## hydroxylated wurtzite ZnO(0001), with 5.6 bridging OH per nm², surface Zn atom (bonded to 5 O; 1.1 Å below the adsorbate-free surface's top heavy atom; one of 2 alike) beside intact adsorbed MeOH, coverage 0.92 per nm²
PBEsol ΔSCF on r2SCAN+rVV10 geometries results
remark: the slab has an unscreened polarization field; the slab's own field lowers the top's lines by roughly 0.2 eV against the substrate's; its calibration, in a metal, may not carry over; a bond of the surface opens
Zn 2p3/2 binding energy (referenced to the vacuum level of the adsorbate-free surface, calibrated to one measured line): 1024.24 eV